DFT results

We ran TASK on an O vacancy with added H near the interface of amorphous ZrO2 on amorphous Al2O3 (1.8 Å into the amorphous ZrO2 from interface 1) (remark: one site in one model; shallow levels aren't counted; the passivant doesn't stay bonded at the defect; its depth differs with its charge) and found that its stable charge with the Fermi level at the VBM of amorphous ZrO2 is 3 e and its stable charge with the Fermi level at the CBM of amorphous ZrO2 is 1 e.